First-principles data

Compound & System & Method & Remark & Result \\
\hline
TiSi$_2$O$_6$ with an amorphous structure & one He atom, at one cell's bottleneck, in a ring of 3 Ti, 3 Si and 6 O atoms, centred 2.26 Å from the nearest atom of the undisturbed glass, closest contact He to O 2.40 Å & r2SCAN+rVV10 & not checked against measurements; a learned potential made the glass & barrier to permeation (highest point of the easiest path through the glass, relative to the free gas) 0.25 eV; zero-point correction to the barrier to permeation 0.05 eV \\
Y$_2$Si$_2$O$_7$ with an amorphous structure & one He atom, at one cell's bottleneck, in a ring of 3 Y, 3 Si and 6 O atoms, centred 1.92 Å from the nearest atom of the undisturbed glass, closest contact He to O 2.19 Å & r2SCAN on r2SCAN+rVV10 geometries & not checked against measurements; a learned potential made the glass & barrier to permeation (highest point of the easiest path through the glass, relative to the free gas) 0.87 eV; barrier to diffusion (highest point of the easiest path through the glass, relative to the lowest site) 0.77 eV \\
amorphous MgAl2O4 & one N2 molecule, at one cell's bottleneck, in a ring of 5 Al, 1 Mg and 6 O atoms, centred 1.71 Å from the nearest atom of the undisturbed glass, closest contact N to O 2.21 Å & rev-vdW-DF2 on r2SCAN+rVV10 geometries & not checked against measurements; a learned potential made the glass; bonds of the glass change; the gas is partly an ion, which semilocal DFT favours; a lower path may be missing & barrier to permeation (highest point of the easiest path through the glass, relative to the free gas) 3.69 eV; barrier to diffusion (highest point of the easiest path through the glass, relative to the lowest site) 2.90 eV \\